Calculated properties

Crystal; Symmetry; System; Method; Remark; Result
corundum-type In2O3; R-3c; Au substituting for In, 1 in 12; TASK; -; "total magnetization of the cell 2 Bohr magnetons; largest on-site spin moment 0.907 Bohr magnetons"
tilasite (CaMgAsO4F); -; phosphorus dopant on an oxygen site (P_O) (3-fold site), 4.17% P-doped; r²SCAN; -; "total magnetization of the cell 1 Bohr magnetons; largest on-site spin moment 0.402 Bohr magnetons"
Ba2LaTaO6; R-3; lithium dopant on a tantalum site (Li_Ta), 1-in-4 replacement; PBEsol; -; "total magnetization of the cell 4 Bohr magnetons; largest on-site spin moment 0.462 Bohr magnetons"
VMn2Se3; Pm; osmium dopant on a manganese site (Os_Mn) (8-fold site), 1-in-8 replacement; r2SCAN+rVV10; -; "total magnetization of the cell 2.999 Bohr magnetons; largest on-site spin moment 4.076 Bohr magnetons"
CsK2Br3; P-3m1; neutral Cs vacancy, 24-atom cell; r²SCAN; -; "total magnetization of the cell 1 Bohr magnetons; largest on-site spin moment 0.113 Bohr magnetons"
NaPbIrH6; F-43m; Sb substituting for Pb, 1 in 4; PBEsol; -; "total magnetization of the cell 0.926 Bohr magnetons; largest on-site spin moment 0.148 Bohr magnetons"
Ga2Al4N3P3; Cm; neutral gallium vacancy (V_Ga) (3-fold site), 24-atom supercell; PBEsol; doubtful; "total magnetization of the cell 0.000 Bohr magnetons; largest on-site spin moment 0.000 Bohr magnetons"
m-zirconia; -; gold dopant on a zirconium site (Au_Zr), 1-in-8 replacement; PBEsol; -; "total magnetization of the cell 1 Bohr magnetons; largest on-site spin moment 0.331 Bohr magnetons"
chalcopyrite copper aluminum disulfide; I-42d; vanadium dopant on a copper site, 1-in-10 replacement; PBEsol+U; -; "total magnetization of the cell 4 Bohr magnetons; largest on-site spin moment 2.994 Bohr magnetons"
weberite-type Na2Te2O7; -; nitrogen dopant on an oxygen site (N_O) (3-fold site), 1-in-28 replacement; r²SCAN; -; "total magnetization of the cell 1 Bohr magnetons; largest on-site spin moment 0.692 Bohr magnetons"
yttrium fluoroselenide (YSeF); P-6m2; zirconium dopant on an yttrium site (Zr_Y), 1-in-8 replacement; r²SCAN; doubtful; total magnetization of the cell 0.926 Bohr magnetons
Ag2NiO2; R-3m; nitrogen dopant on an oxygen site (N_O), 25% N-doped; HSE06; -; "total magnetization of the cell 0.950 Bohr magnetons; largest on-site spin moment 1.080 Bohr magnetons"